Computed values

Task: estimate the r2SCANh result for CsAgTe (P-6m2).
Answer: calculated E<sub>g</sub> 1.40 eV

Q: What does PET-OMAD-S (machine-learned potential) give for TaNb3BiN3 (Cm)?
A: The lowest optical phonon frequency at Γ (imaginary shown as negative) is 54.61 cm-1.

Q: What does r2SCAN+SOC give for NaSnS<sub>2</sub> (R-3m)?
A: The volume per atom is 22.0 Å³/atom.

Task: estimate the HSEsol result for Ti3Mn (Immm).
Answer: volume per atom 14.7 Å³/atom